Computed values

Br1 Cl1 Mn1 (space group #14) / r2SCAN+rVV10 / maximum atomic magnetic moment μ_max: 4.43 Bohr magnetons / net magnetization: 0.00 T / energy change from FM to the most stable non-FM ordering: -4 meV per magnetic atom
Co1 Pu1 Sb2 (space group #129) / r2SCAN meta-GGA / maximum atomic magnetic moment μ_max: 5.02 Bohr magnetons / net magnetization: 0.00 T / magnitude of the spin polarization at the Fermi level: 0.0 % / energy change from FM to the most stable non-FM ordering: -28 meV per magnetic atom
Ac2 Gd1 O6 Y1 (space group #14) / r2SCAN meta-GGA (remark: the magnetic order is undecided) / maximum atomic magnetic moment μ_max: 6.85 Bohr magnetons / net magnetization: 0.50 T / energy change from FM to the most stable non-FM ordering: 0.0 meV per magnetic atom
Gd1 Pd1 Sc1 (space group #189) / DFT (PBE) / maximum atomic magnetic moment μ_max: 7.05 Bohr magnetons / net magnetization: 1.26 T / magnitude of the spin polarization at the Fermi level: 17 % / energy change from FM to the most stable non-FM ordering: 4 meV per magnetic atom
Co1 Mn1 O6 Sr2 (space group #123) / r2SCAN+U / maximum atomic magnetic moment μ_max: 2.60 Bohr magnetons / net magnetization: 0.00 T / magnitude of the spin polarization at the Fermi level: 0.0 % / energy change from FM to the most stable non-FM ordering: -14 meV per magnetic atom
B6 W1 Zr2 (space group #191) / r2SCAN meta-GGA (remark: the magnetic order is undecided) / maximum atomic magnetic moment μ_max: 0.31 Bohr magnetons / net magnetization: 0.06 T / magnitude of the spin polarization at the Fermi level: 8 % / energy change from FM to the most stable non-FM ordering: 4 meV per magnetic atom
Co1 Pa1 Si3 (space group #107) / r2SCAN meta-GGA / maximum atomic magnetic moment μ_max: 0.15 Bohr magnetons / net magnetization: 0.03 T / magnitude of the spin polarization at the Fermi level: 1 %
Zr3Be4H (space group Imm2) / r2SCAN meta-GGA / maximum atomic magnetic moment μ_max: 0.06 Bohr magnetons / net magnetization: 0.05 T / magnitude of the spin polarization at the Fermi level: 1 % / energy change from FM to the most stable non-FM ordering: 10.7 meV per magnetic atom
Eu1 Li2 S2 (space group #164) / r2SCAN meta-GGA (remark: the magnetic order is undecided) / maximum atomic magnetic moment μ_max: 6.83 Bohr magnetons / net magnetization: 0.83 T / energy change from FM to the most stable non-FM ordering: 0.0 meV per magnetic atom
Fe2TlAs2 (space group Cmcm) / r2SCAN meta-GGA / maximum atomic magnetic moment μ_max: 2.89 Bohr magnetons / net magnetization: 0.00 T / energy change from FM to the most stable non-FM ordering: -243 meV per magnetic atom
Cr1 Ge1 Te2 (space group #123) / r2SCAN+rVV10 / maximum atomic magnetic moment μ_max: 3.87 Bohr magnetons / net magnetization: 0.48 T / magnitude of the spin polarization at the Fermi level: 100 % / energy change from FM to the most stable non-FM ordering: 38 meV per magnetic atom
CrMn2SnC (space group P4/mmm) / r2SCAN meta-GGA / maximum atomic magnetic moment μ_max: 3.14 Bohr magnetons / net magnetization: 0.00 T / magnitude of the spin polarization at the Fermi level: 0.0 % / energy change from FM to the most stable non-FM ordering: -73 meV per magnetic atom